When (H2SO4)(N3S4)(HSO4) in P1 is calculated with r2SCAN+D4, the magnetic moment per atom is 0.00 Bohr magnetons per atom.
We ran r2SCAN+U on FeSr9O10 in Cm, No. 8 and found that its computed smallest direct band-gap energy Eg,dir is 2.42 eV.
We ran r2SCAN meta-GGA on Al2CoY in Cmcm, No. 63 and found that its B0 is 95 GPa.
We ran vdW-DF-cx on LiH4BO4 in C2, No. 5 and found that its magnetic moment per atom is 0.00 Bohr magnetons per atom.
When FeNa2BO4 in Pc, No. 7 is calculated with r2SCAN+U, the magnetic moment per atom is 0.00 Bohr magnetons per atom.
When TiTc2 in I4/mmm is calculated with the RPA on formation and cohesion (on PBEsol's orbitals), the RPA cohesive energy is 6.36 eV/atom.
We ran rev-vdW-DF2 on TlLu3As2S2 in R-3m, No. 166 and found that its heat of formation is -1.50 eV/atom.
We ran r2SCAN+U on RbKMnAl4O9 in Cmcm and found that its magnetic moment per atom is 0.00 Bohr magnetons per atom.
When HfF3 in Pm-3m, No. 221 is calculated with r2SCAN+rVV10, the average volume per atom is 18.0 Å³/atom.
We ran r2SCAN with spin-orbit coupling on BiTlCs2Br6 in Fm-3m, No. 225 and found that its electronic band gap (r2SCAN meta-GGA, SOC included) is 0.45 eV.
When cotunnite-type SrH2 in Pnma is calculated with r2SCAN meta-GGA, the computed bandgap is 3.65 eV.
When RbFeIO6 in C2 is calculated with r2SCAN+U, the average volume per atom is 16.0 Å³/atom.
When CrKRbCl4 in P21, No. 4 is calculated with r2SCAN+rVV10, the largest site-resolved magnetic moment is 3.41 Bohr magnetons, the saturation magnetisation μ_0M_s is 0.00 T and the min(E_non-FM) − EFM is -1.9 meV per magnetic atom.
When TaCs3Te4 in I-43m, No. 217 is calculated with r2SCAN meta-GGA, the magnetic moment per atom is 0.00 Bohr magnetons per atom.
When LaRu2P2 in I4/mmm is calculated with r2SCAN meta-GGA, the rigidity modulus is 68.5 GPa and the Young's modulus is 174 GPa.
When Ga2Rh2Sr in I4/mmm, No. 139 is calculated with r2SCAN meta-GGA, the average volume per atom is 19.2 Å³/atom.